PBE+D3(BJ) gives a 2D sheet of SnPtS₄ (P2/m) (2-layer-thick film) an E_vac − E_CBM of 4.88 eV.

DFT (PBE) gives a 2D sheet of ordered HfSe₀.₅S₁.₅ an E_vac − E_CBM of 5.10 eV.

DFT (PBE) predicts that SrIn₂Ag (P4/mmm) has a theoretical bandgap of 0.00 eV.

MACE-MPA-0 (machine-learned potential) predicts that Cu₅Al (P2/m) has a lowest ω_opt(Γ) (< 0 if imaginary) of 81.25 1/cm.

r2SCAN meta-GGA gives Ga4C (R-3m) a DOS within ~0.4 eV of E_F of 0.260 states/eV per atom.

DFT (PBE) predicts that the (010) surface plane of titanium orthosilicate (Cmmm) (slab thickness = 9.4 Å) (remark: doubtful: it includes the strain energy of another functional's geometry) has a specific surface energy of 1.07 J m-2.

DFT (PBE) gives the (100) surface plane of ordered PdGe₀.₅Si₀.₅ (Pmn2₁) (slab thickness = 6.9 Å) (remark: doubtful: it includes the strain energy of another functional's geometry) a specific surface energy of 1.21 J m-2.

r2SCAN meta-GGA gives a neutral platinum-on-silicon antisite (next to 6 Ni, 1 Pt and 6 Si) in PtNi₃Si₄ (R3) (32 atoms per supercell, pure elements as reference) a defect formation enthalpy ΔH_f of -2.20 eV.

DFT (PBEsol) gives LiCrRu2 (Fm-3m) a theoretical bandgap of 0.00 eV.

vdW-DF predicts that a 2D sheet of O1-nickel(IV) oxide (P3̄m1) (number of layers: 1) has an E_vac − E_CBM of 7.27 eV.

r2SCAN meta-GGA predicts that PbNbO₃ (Pm3̄m) has a unit cell dimension a of 4.057 Å.

DFT-LDA gives the (112̄0) surface plane of ordered Ga₀.₈Al₀.₂As (Cm) (slab thickness = 4.0 Å) an E_vac − E_CBM of 3.73 eV.